Formula  Space group  System  Method  Remark  Result
MoW₂O₉  Cmmm, #65  -  LDA  doubtful: the gap is so narrow that the bands may be inverted  hole mass (harmonic mean over directions) 1.890 m_e
ordered In₀.₅Ga₀.₅S  P6₃mc, #186  sheet, thickness of 3 layers  r2SCAN+D4  -  hole mass (harmonic mean over directions) 4.548 m_e
ordered MgSn₀.₅Si₀.₅O₃  R3, #146  -  PBEsol  doubtful  hole mass (harmonic mean over directions) 2.087 m_e
γ-GaSe  -  sheet, thickness of 3 layers  rev-vdW-DF2  -  hole mass (harmonic mean over directions) 1.852 m_e
SnO  Pmn2₁, #31  sheet, 1-layer  PBE+D3(BJ)  -  hole mass (harmonic mean over directions) 1.048 m_e
ordered In₀.₅Ga₀.₅S₀.₃₇₅Se₀.₆₂₅  Pm, #6  -  LDA  -  hole mass (harmonic mean over directions) 0.166 m_e
LiAgS  I4/mmm, #139  -  PBE  -  hole mass (harmonic mean over directions) 1.336 m_e; shear modulus (Hill average) 6.26 GPa; Young's modulus (Hill average) 17.60 GPa; elastic constant C11 44.22 GPa; elastic constant C12 42.13 GPa; elastic constant C13 15.95 GPa
SrH₄O₃  Pmc2₁, #26  sheet, thickness of 2 layers  revPBE+D3(BJ)  doubtful  hole mass (harmonic mean over directions) 3.713 m_e
LaLuAl₂O₆  R3, #146  -  PBE  doubtful  hole mass (harmonic mean over directions) 1.633 m_e
ordered Ba₀.₅Sr₀.₅Te₂O₆  Amm2, #38  -  r²SCAN  -  hole mass (harmonic mean over directions) 2.163 m_e; highest zone-centre vibration of the computed cell 813.2 cm⁻¹
Sc₅AlN₆  P31m, #157  -  LDA  -  hole mass (harmonic mean over directions) 0.363 m_e
ordered Hf₀.₅Zr₀.₂₅Ti₀.₂₅S₂  C2/m, #12  sheet, 1-layer  LDA  -  hole mass (harmonic mean over directions) 0.193 m_e
ordered W₀.₅Mo₀.₅STe  Cm, #8  -  PBE+D3(BJ)  -  hole mass (harmonic mean over directions) 0.869 m_e
H₂CrO₂  Cmc2₁, #36  sheet, 1-layer  rVV10  not the ground state; doubtful: the gap is so narrow that the bands may be inverted  hole mass (harmonic mean over directions) 2.166 m_e
SnGe₂Si₉  Cm, #8  -  GFN1-xTB (tight binding)  doubtful: the gap is so narrow that the bands may be inverted  hole mass (harmonic mean over directions) 0.233 m_e
In₂Sc₃GaN₆  Cm, #8  -  PBEsol  doubtful  hole mass (harmonic mean over directions) 2.232 m_e